Calculations on Ca-substituted polar orthorhombic Hf0.5Zr0.5O2 with Ca on 3.12% of cation sites, having compensating vacancies on 1.56% and uncompensated vacancies on 1.56% of its O sites (no applied stress, one SQS realization with cell contents Zr16Hf15CaO62) with r2SCAN meta-GGA (remark: not checked against measurements) yield a Hill bulk modulus, BH of 209 GPa and an isotropic aggregate shear modulus, (GV + GR)/2 of 102 GPa.